Formula	Space group	Case	Theory	Remark	Result
Co	P63/mmc	cleavage through a sheet of interstitial H in the (0001) plane, 6.37 H per nm² or 1 per 3 primitive cells of the plane, neutral cell, cut between atomic planes 1.98 Å apart	r²SCAN on rescaled PBEsol geometries	-	change in the relaxed work of separation per H atom (its segregation energy from the crystal to the new surface, negative if it embrittles) -0.73 eV; relative change in the relaxed work of separation (from the pure crystal's) -16.8 %
Al	Fm-3m	cleavage through a sheet of interstitial H in the (111) plane, 14.52 H per nm² or 1 per primitive cell of the plane, neutral cell, cut between atomic planes 2.30 Å apart	r²SCAN+rVV10 on r²SCAN geometries	the guests by themselves already part the crystal	change in the relaxed work of separation per H atom (its segregation energy from the crystal to the new surface, negative if it embrittles) -0.38 eV; relative change in the relaxed work of separation (from the pure crystal's) -39.9 %
Rh	Fm-3m	cleavage through a sheet of interstitial H in the (111) plane, 4.0 H per nm² or 1 per 4 primitive cells of the plane, neutral cell, cut between atomic planes 2.19 Å apart	PBEsol on rescaled r²SCAN geometries	may be of another magnetic state	change in the relaxed work of separation per H atom (its segregation energy from the crystal to the new surface, negative if it embrittles) -0.80 eV; relative change in the relaxed work of separation (from the pure crystal's) -10.5 %
hexagonal aluminium nitride	P63mc	cleavage fracture along a (10-10) sheet of H_i defects, wurtzite, 6.47 H atoms/nm² (1 per primitive surface cell), charge-neutral supercell, cleaved across an interlayer spacing of 1.79 Å, both faces terminated by Al and N	r²SCAN+rVV10 on r²SCAN geometries	not checked against measurements; may depend on the slab's thickness	change in the relaxed work of separation per H atom (its segregation energy from the crystal to the new surface, negative if it embrittles) -3.07 eV; relative change in the relaxed work of separation (from the pure crystal's) -60.8 %; relaxed work of separation (both faces together) 2.06 J/m²
Ge	Fd-3m	cleavage through a sheet of interstitial H in the (111) plane, 14.31 H per nm² or 2 per primitive cell of the plane, neutral cell, cut between atomic planes 2.46 Å apart	r²SCAN+rVV10 on r²SCAN geometries	not checked against measurements; the guests by themselves already part the crystal	change in the relaxed work of separation per H atom (its segregation energy from the crystal to the new surface, negative if it embrittles) -1.13 eV; relative change in the relaxed work of separation (from the pure crystal's) -96.4 %; relaxed work of separation (both faces together) 0.098 J/m²
cubic platinum	Fm-3m	cleavage fracture along a (111) sheet of H_i defects, hydrogen sheet concentration 3.72/nm², equivalent to 1 in every 4 primitive planar cells, neutral supercell, split at an interlayer distance of 2.27 Å	PBEsol on rescaled r²SCAN geometries	-	change in the relaxed work of separation per H atom (its segregation energy from the crystal to the new surface, negative if it embrittles) -1.08 eV; relative change in the relaxed work of separation (from the pure crystal's) -17.4 %
Cu	Fm-3m	cleavage through a sheet of interstitial H in the (111) plane, 6.03 H per nm² or 1 per 3 primitive cells of the plane, neutral cell, cut between atomic planes 2.06 Å apart	PBEsol on rescaled r²SCAN geometries	-	change in the relaxed work of separation per H atom (its segregation energy from the crystal to the new surface, negative if it embrittles) -0.66 eV; relative change in the relaxed work of separation (from the pure crystal's) -19.6 %